First-principles data

r²SCAN gives the point defect H_i in FeCo4Al (C2/m, No. 12) (remark: in a cell of 18 atoms) a binding energy of an extra hydrogen atom to the host lattice of -0.49 eV and a relaxation volume of one H interstitial of 2.6 Å^3.
r²SCAN predicts that TiMnCo2Sb2 (I-42d, No. 122) has a largest atomic magnetic moment of 3.74 μB, a net magnetization of 0.35 T, a spin polarization ratio at the Fermi energy (absolute value) of 100 % and an energy of the lowest non-ferromagnetic order relative to the ferromagnetic state of 57 meV per magnetic atom.
r²SCAN gives the neutral point defect V_Ga in TaMoGaB3 (Cmcm, No. 63) (in the gallium-rich limit) a defect formation energy of -0.21 eV.
HSE06 gives ordered In0.5Al0.5N (Pna21, No. 33) a calculated minimum direct band gap of 2.82 eV and a calculated fundamental gap including spin–orbit effects of 2.81 eV. In experiments on In0.5Al0.5N (alloy, wurtzite, P63mc), the optical gap is 2.56 eV (film, sputtered on sapphire, degenerate n-type 10^20-10^21 cm-3, Burstein-Moss shifted).
r²SCAN predicts that GaAl8N9 (P3m1, No. 156) has a net spin moment of 0.00 μB per atom.
r²SCAN predicts that Ag2ZrO4 (I41/a, No. 88) has a crystal density of 7.42 g/cm3, an E_hull (compound itself excluded from the hull) of 123 meV per atom and a cohesive energy Ec of 4.81 eV/atom.
r²SCAN gives the (10-12) surface of ZrMoC2 (P63/mmc) a work function φ of 4.47 eV.
PBEsol predicts that Ta8W6Mo2PtC8N7 (P-6m2, No. 187) has a net spin moment of 0.00 μB per atom.
r²SCAN predicts that the Hf3TiO2N4(111) surface (Ibca, No. 73) has an ionization potential of 5.45 eV.
HSE06 predicts that KTaTeO6 (P41) has a net spin moment of 0.00 μB per atom.
r2SCAN with the RPA's correction predicts that the neutral point defect V_Sr in rock-salt SrO has a Sr vacancy formation energy with RPA correction of 8.33 eV.
HSE06+D3 gives litharge (PbO) a net spin moment of 0.00 μB per atom.
band alignment in G0W0 (on r2SCAN's bands) gives the (110) surface of Nb2O5 (Pbam) (remark: about 0.8 eV more on a face of like energy) an IP (G0W0) of 7.39 eV and an EA (G0W0, most stable surface) of 4.43 eV. When Nb2O5 (phase not stated) is measured, the ionisation energy is 7.79 eV and the electron affinity is 4.25 eV.
RPBE predicts that the NaLiRh5CuAu4In20(100) surface (Cm, No. 8) has an E_ads(O) from RPBE of 0.13 eV, a RPBE adsorption energy of CO of -1.41 eV and a relative adsorption energy Ead(O) − Ead(CO) at the RPBE level of 1.54 eV.
the study of a defect (r2SCAN+rVV10, against HSE06's band edges) gives the point defect H_i in Be2GeSiAs4 (I-4, No. 82) an energy of formation of the defect with the Fermi energy at the gap centre, in the growth limit that favours it of 2.07 eV.
HSE06+D3 predicts that LiMgZnGaTe4 (I-4) has a calculated minimum direct band gap of 2.55 eV, a calculated fundamental gap including spin–orbit effects of 2.18 eV, a crystal density of 4.89 g/cm3 and an E_hull (compound itself excluded from the hull) of 26 meV per atom.
derived from HSE06, and from the study of self-trapping (r2SCAN+rVV10, with the carrier's self-interaction removed), with any spin-orbit correction gives K5LiIn2NHS5 (P1, No. 1) a calculated band gap (including any spin-orbit correction) minus the self-trapped hole level depth of 1.63 eV.
r2SCAN+rVV10 gives Ba2BiAlSeS4 (Pnma, No. 62) a crystal density of 4.81 g/cm3, an E_hull (compound itself excluded from the hull) of -6 meV per atom and a cohesive energy Ec of 4.52 eV/atom.
the study of doping limits (r2SCAN+rVV10, against HSE06's band edges) gives ordered Sn0.1Si0.9 (P-1, No. 2) an upper limit of the Fermi level under n-type doping, measured down from the CBM of -0.93 eV and a p-type pinning level E_pin − E_VBM of -1.33 eV.
RPBE predicts that the (100) surface of Se4N4 (C2/c) has an E_ads(H) from RPBE of -0.09 eV.
r²SCAN gives Ba7LaMnNb15O48 (P1, No. 1) a crystal density of 5.53 g/cm3, an E_hull (compound itself excluded from the hull) of 19 meV per atom and a cohesive energy Ec of 6.61 eV/atom.
r2SCAN+rVV10 predicts that the ZnGa2SnN4(001) surface (Pmn21, No. 31) (remark: may be polar) has a surface energy γ of 2.11 J/m^2.
r²SCAN gives the La2O(110) surface (P4/mmm, No. 123) a surface energy γ of 0.69 J/m^2.
HSE06 gives HgZn2O3 (Fdd2) a volume per atom of 13.5 A^3/atom.